Computed values

At the SCAN+rVV10 level, a monoclinic ordered Ta₀.₅Nb₀.₅P(010) slab (space group #7) (d_slab = 9.4 Å) (remark: doubtful: it includes the strain energy of another functional's geometry) shows a surface energy σ of 2.63 J/m².
According to GGA-PBEsol, tetragonal Ti₂Pd₂GaBi (space group #122) has a CBM effective mass of 0.82 m₀.
According to HSE12s, tetragonal Na₂CdSiSe₄ (space group #82) has a calculated width of the largest electronic gap close to EF of 3.054 eV and a calculated gap between the highest occupied and lowest unoccupied levels of 3.054 eV.
According to HSE06+D3(BJ), the (010) surface of LaCO (space group C2/m) (4.0 Å film) has a calculated band-gap energy of 4.71 eV.
According to PET-OMat-S (machine-learned potential), tetragonal V₂CoRu (space group #123) has a mean atomic volume of 12.9 Å3/atom.
At the r²SCAN level, bismuth substituting for copper in stannite Cu₂HgSiTe₄ (on 1 of 8 sublattice sites) shows a lattice parameter a of 6.381 Å, a cell parameter along the c axis of 11.58 Å, a mean dopant–neighbour distance over the 4 closest atoms of 3.039 Å and a volume change per atom of 5.176 %.
According to r²SCAN, a tetragonal U₂N₂Te(101) slab (space group #139) (d_slab = 11.0 Å) has a work function of 2.27 eV.
At the r2SCAN+rVV10 level, an orthorhombic Co₃B(100) slab (space group #62) (d_slab = 10.2 Å) shows a magnetic moment per atom of 1.13 μ_B/atom.
At the GGA-PBEsol level, the (100) surface of SrCaTi2O6 (space group I-42m) (5.4 Å film) shows an ionization potential (IP) of 5.65 eV.
According to r²SCAN, Cu2Al5 (space group I4/mmm) has a lattice parameter a of 2.790 Å, a cell parameter along the c axis of 26.03 Å, a D_calc of 4.296 g/cm3, an average nearest-neighbor distance of 2.646 Å and a minimum interatomic distance of 2.536 Å.
At the PBEsol+D3 level, phosphorus substituting for oxygen in rhombohedral BaBiO₃ (on 1 of 18 sublattice sites) (remark: doubtful: it includes the strain energy of another functional's geometry) shows a substitution energy E_sub of 4.69 eV.
According to HSE, a neutral barium monovacancy in monoclinic BaCuSnSb (space group #11) (32-atom supercell) has a density of states N(E) averaged over approximately EF ± 0.4 eV of 0.332 states/eV per atom.
According to BEEF-vdW, tetragonal Ti₈PdNi₃ (space group #123) has a density of states N(E) averaged over approximately EF ± 0.4 eV of 0.853 states/eV per atom.
At the r²SCAN level, an orthorhombic ScPdP(001) slab (space group #62) (d_slab = 3.7 Å) shows a surface energy σ of 1.61 J/m².
According to HSE, a monoclinic Ga₃Al₂N₂Sb₃(010) slab (space group #8) (d_slab = 7.7 Å) has a calculated band-gap energy of 1.59 eV.
According to GGA-PBEsol, a monoclinic Ni₃Cu(010) slab (space group #12) (d_slab = 7.4 Å) has a surface energy σ of 2.54 J/m².